tetragonal Ru2CuAl3 in #129, (100) face, 10.6 Å thick film by r2SCAN (remark: doubtful) → density of states N(E) averaged over approximately EF ± 0.2 eV 0.387 states/eV per atom
tetragonal Sc5PtIn4 in #123, (110) face, 9.2 Å thick film by HSE06 → density of states N(E) averaged over approximately EF ± 0.2 eV 0.391 states/eV per atom
orthorhombic NbCo2B2 in #36, (010) face, 9.5 Å thick film by r2SCAN → density of states N(E) averaged over approximately EF ± 0.2 eV 0.669 states/eV per atom
trigonal V3WAl2C2 in #156 by SOGGA → density of states N(E) averaged over approximately EF ± 0.2 eV 0.546 states/eV per atom
hexagonal Fr3As in #194, (0001) face, 22.7 Å thick film by r2SCAN → density of states N(E) averaged over approximately EF ± 0.2 eV 0.659 states/eV per atom
Sr2Cu3Al6, (10-10) film, about 13 Å thick (on the ordered crystal's own axes), with Au for the outermost Cu by MGGAC → density of states N(E) averaged over approximately EF ± 0.2 eV 0.353 states/eV per atom
Ni3Sn-type La3Al in P63/mmc, (0001) surface, 5.4 Å film by r2SCAN → density of states N(E) averaged over approximately EF ± 0.2 eV 1.244 states/eV per atom
tetragonal MnNiCu2 in #139, (100) face, 5.3 Å thick film by r2SCAN → density of states N(E) averaged over approximately EF ± 0.2 eV 0.546 states/eV per atom, spin polarization near EF -39.17 %, largest local spin magnetic moment μ_spin 4.131 Bohr magnetons
tetragonal NbWMo3 in #107, (100) face, 7.9 Å thick film by r2SCAN → density of states N(E) averaged over approximately EF ± 0.2 eV 0.919 states/eV per atom
rhombohedral Mo2Ru5 in #166 by r2SCAN+D3(BJ)-ATM+SOC → density of states N(E) averaged over approximately EF ± 0.2 eV 1.120 states/eV per atom
hexagonal MoRu7 in #187, (11-20) face, 6.8 Å thick film by PBEsol → density of states N(E) averaged over approximately EF ± 0.2 eV 1.369 states/eV per atom
rhombohedral CoNi in #166, (10-11) face, 8.5 Å thick film by vdW-DF-C09 → density of states N(E) averaged over approximately EF ± 0.2 eV 1.224 states/eV per atom, spin polarization near EF -73.46 %, largest local spin magnetic moment μ_spin 1.721 Bohr magnetons